First-principles data

Rb₃IO₅ [#63], free carriers (electrons) by HSE06 + SOC → highest power factor over relaxation time (300 K) 3.0 ×10¹⁰ W/(m K² s), highest power factor over relaxation time (600 K) 8.1 ×10¹⁰ W/(m K² s), highest power factor over relaxation time (900 K) 14 ×10¹⁰ W/(m K² s)
CaAl₂As₂O₇ [#155] by r²SCAN → energy of formation -2.50 eV/atom